Compound & Space group & System & Functional & Remark & Result \\
\hline
ordered Sc$_{0.5}$Al$_{0.5}$N & R3m & under an applied pressure of 8 GPa & LDA & - & volume 12 Å³ per atom \\
BaZnAg$_{2}$Ga & I4mm & - & HSE & - & density of states within about 0.4 eV of the Fermi level 0.434 states/eV per atom; highest zone-centre vibration of the computed cell 159.0 cm⁻¹; energy of mixing from BaZn3Ga and BaAg3Ga in the I4mm structure -3.400 meV/atom \\
CsAlSeS & Ama2 & under uniaxial strain of -0.5% in the [001] direction & MS2 & - & volume 36 Å³ per atom \\
Pd$_{3}$Cu$_{2}$Ge & Cmmm & - & r²SCAN & - & density of states within about 0.2 eV of the Fermi level 0.267 states/eV per atom; shear modulus (Hill average) 54.43 GPa; Young's modulus (Hill average) 147.6 GPa; Poisson's ratio (Hill average) 0.355; longitudinal speed of sound in a polycrystal 4.808 km/s; transverse speed of sound in a polycrystal 2.278 km/s \\
Sr$_{2}$PdAg & R3m & - & MS0 & - & volume 36 Å³ per atom \\
GaAl$_{2}$BSb$_{4}$ & P3m1 & - & optB88-vdW & - & density of states within about 0.2 eV of the Fermi level 0.043 states/eV per atom \\
BaWF$_{6}$ & P312 & - & r²SCAN & without LO-TO splitting & top optical phonon 620 cm⁻¹ \\
EuInAlGe$_{2}$ & P3m1 & - & WC & doubtful & density of states within about 0.2 eV of the Fermi level 0.768 states/eV per atom \\